First-principles data

formula, functional, remark, result
Nb(110)/rock salt-structured HfC(001), r²SCAN+rVV10, -, interfacial work of separation 3.28 J m-2; metal–substrate work of adhesion Wa (not exceeding 2σ_metal) 3.28 J m-2; Young contact angle θY 71.1 °; film–substrate separation 1.96 Å
cubic NaF(100)/tetragonal Sr₄As₂O(001) interface, r²SCAN+rVV10, -, interfacial work of separation 0.460 J m-2; smallest cross-interface atomic separation 2.53 Å; dipole-induced potential shift at the interface -1.04 eV
hexagonal TaS₂(0001)/orthorhombic Hf₃AlN(001) interface, r²SCAN+rVV10, -, interfacial work of separation 2.76 J m-2; smallest cross-interface atomic separation 2.48 Å; contact potential difference V_CPD 2.38 eV
rhombohedral Ga₂O₃(01-12)/chalcopyrite CuBS₂(101) interface, r²SCAN+rVV10, -, interfacial work of separation 0.943 J m-2; smallest cross-interface atomic separation 1.36 Å; dipole-induced potential shift at the interface -0.473 eV
bcc Mo(100)/rock-salt MgO(100) interface, r²SCAN+rVV10, this method failed a lab check: work of separation, interfacial work of separation 0.992 J m-2
fcc Al(100)/cubic NaBr(100) interface, r²SCAN+rVV10, this method failed a lab check: work of separation, interfacial work of separation 0.267 J m-2
rhombohedral Al₂O₃(0001)/trigonal CaMg₂N₂(0001) interface, r²SCAN+rVV10, -, interfacial work of separation 2.19 J m-2; smallest cross-interface atomic separation 1.84 Å; dipole-induced potential shift at the interface -1.29 eV
hexagonal MoTe₂(0001)/trigonal SrMg₂N₂(0001) interface, r²SCAN+rVV10, -, interfacial work of separation 0.597 J m-2; smallest cross-interface atomic separation 3.01 Å; dipole-induced potential shift at the interface 0.770 eV
cubic LiCl(100)/hexagonal LaBr₃(10-11) interface, r²SCAN+rVV10, -, interfacial work of separation 0.183 J m-2; smallest cross-interface atomic separation 2.77 Å; dipole-induced potential shift at the interface -0.532 eV
fluorite CaF₂(111)/rhombohedral RbDyO₂(10-14) interface, r²SCAN+rVV10, -, interfacial work of separation 0.630 J m-2; smallest cross-interface atomic separation 2.39 Å; dipole-induced potential shift at the interface 1.28 eV
W(110) on TaC(110) (rock salt structure), r²SCAN+rVV10, -, interfacial work of separation 5.48 J m-2; metal–substrate work of adhesion Wa (not exceeding 2σ_metal) 5.48 J m-2; Young contact angle θY 66.4 °; film–substrate separation 1.96 Å
Fm-3m MgO(100) on C2/m BaBiO3(111), r²SCAN+rVV10, -, interfacial work of separation 0.883 J m-2; smallest cross-interface atomic separation 1.99 Å; dipole-induced potential shift at the interface -0.0971 eV
orthorhombic OsP₂(010)/orthorhombic MgTi₂O₅(001) interface, r²SCAN+rVV10, -, interfacial work of separation 0.918 J m-2; smallest cross-interface atomic separation 2.60 Å; dipole-induced potential shift at the interface 1.55 eV
I4/m Hf5Te4(110) on P-3m1 SrZn2P2(0001), r²SCAN+rVV10, this method failed a lab check: work of separation, interfacial work of separation 0.891 J m-2
rhombohedral BaGeF₆(10-10)/HfO₂(010) (Pbca) interface, r²SCAN+rVV10, -, interfacial work of separation 0.927 J m-2; smallest cross-interface atomic separation 2.20 Å; dipole-induced potential shift at the interface -0.504 eV
hexagonal MgTe(11-20)/orthorhombic La₃TaO₇(100) interface, r²SCAN+rVV10, -, interfacial work of separation 1.25 J m-2; smallest cross-interface atomic separation 1.90 Å; dipole-induced potential shift at the interface 3.65 eV
Fm-3m CdF2(110) on F-43m BeTe(110), r²SCAN+rVV10, -, interfacial work of separation 1.69 J m-2; smallest cross-interface atomic separation 1.51 Å; dipole-induced potential shift at the interface -0.919 eV
trigonal MgBr₂(0001)/trigonal Ho₂O₂Se(0001) interface, r²SCAN+rVV10, -, interfacial work of separation 0.349 J m-2; smallest cross-interface atomic separation 3.37 Å; dipole-induced potential shift at the interface -0.570 eV
orthorhombic ZnSb(100)/tetragonal AlGaAs₂(001) [zincblende (100)] interface, r²SCAN+rVV10, -, interfacial work of separation 0.710 J m-2; smallest cross-interface atomic separation 2.39 Å; dipole-induced potential shift at the interface 0.434 eV
trigonal Te(10-10)/orthorhombic YF₃(010) interface, r²SCAN+rVV10, -, interfacial work of separation 0.216 J m-2; smallest cross-interface atomic separation 3.04 Å; dipole-induced potential shift at the interface -0.0915 eV
cubic ZnSe(110)/tetragonal AlGaAs₂(100) [zincblende (110)] interface, r²SCAN+rVV10, -, interfacial work of separation 1.55 J m-2; smallest cross-interface atomic separation 2.40 Å; dipole-induced potential shift at the interface -0.105 eV
"tetragonal YSi₂(001)/cubic SrO(100) interface, lattice match 2", r²SCAN+rVV10, this method failed a lab check: work of separation, interfacial work of separation 1.00 J m-2
cubic BAs(111)B/cubic Tl₂PtCl₆(111) interface, r²SCAN+rVV10, -, interfacial work of separation 0.879 J m-2; smallest cross-interface atomic separation 1.83 Å; dipole-induced potential shift at the interface -0.430 eV
I4/mmm Pt2Si(112) on F-43m AlAs(110), r²SCAN+rVV10, this method failed a lab check: work of separation, interfacial work of separation 1.89 J m-2
cubic CuBr(110)/cubic ZnAl₂O₄(110) interface, r²SCAN+rVV10, -, interfacial work of separation 0.766 J m-2; smallest cross-interface atomic separation 1.91 Å; dipole-induced potential shift at the interface 0.136 eV
Fm-3m VN(100) on P4/mmm MnGa(001), r²SCAN+rVV10, -, interfacial work of separation 3.35 J m-2; smallest cross-interface atomic separation 1.98 Å
La(111)/fluorite-structured SrF₂(111), r²SCAN+rVV10, this method failed a lab check: a work of adhesion's change between two substrates, interfacial work of separation 0.630 J m-2; metal–substrate work of adhesion Wa (not exceeding 2σ_metal) 0.629 J m-2; Young contact angle θY 105 °
cubic RbBr(110)/rhombohedral Al₂O₃(01-12) interface, r²SCAN+rVV10, -, interfacial work of separation 0.467 J m-2; smallest cross-interface atomic separation 2.61 Å; dipole-induced potential shift at the interface -1.16 eV
tetragonal PbClF(001)/cubic Ge(100) interface, r²SCAN+rVV10, -, interfacial work of separation 0.419 J m-2; smallest cross-interface atomic separation 3.45 Å; dipole-induced potential shift at the interface 0.720 eV
cubic CaS(100)/tetragonal Bi₂OS₂(001) interface, r²SCAN+rVV10, -, interfacial work of separation 0.865 J m-2; smallest cross-interface atomic separation 2.92 Å; dipole-induced potential shift at the interface -0.646 eV
hexagonal AuSn(10-10)/cubic NaCl(100) interface, r²SCAN+rVV10, this method failed a lab check: work of separation, interfacial work of separation 0.222 J m-2
antifluorite K₂Te(111)/zircon-type ZrSiO₄(100) interface, r²SCAN+rVV10, -, interfacial work of separation 0.343 J m-2; smallest cross-interface atomic separation 2.57 Å; dipole-induced potential shift at the interface -1.58 eV